Computed values

Calculations on Lu3O3ClF2 (P-3m1) with DFT-PBE yield an enthalpy of formation of -3.52 eV/atom.
Calculations on LiEuF3 (Pm-3m, no. 221) with DFT-r2SCAN yield an enthalpy of formation of -3.69 eV/atom.
With DFT-r2SCAN, we obtain for KVBr2F (Pnma, no. 62) an enthalpy of formation of -2.05 eV/atom.
Calculations on Mn2FeIr4Ga (I4/mmm, no. 139) with DFT-r2SCAN yield an enthalpy of formation of -0.38 eV/atom.
Calculations on NiAs-type CoS with DFT-r2SCAN yield an enthalpy of formation of -0.37 eV/atom. In experiments on it, the formation enthalpy is -85 kJ/mol (hexagonal).
With DFT-r2SCAN, we obtain for Mn2Co5Sb (R-3m, no. 166) an enthalpy of formation of -0.10 eV/atom.
With r2SCAN+U+rVV10, we obtain for NaMnTiBr6 (P312) an enthalpy of formation of -1.44 eV/atom.
With r2SCAN+U, we obtain for Cs2Mn2V2O9 (R-3m) an enthalpy of formation of -2.23 eV/atom.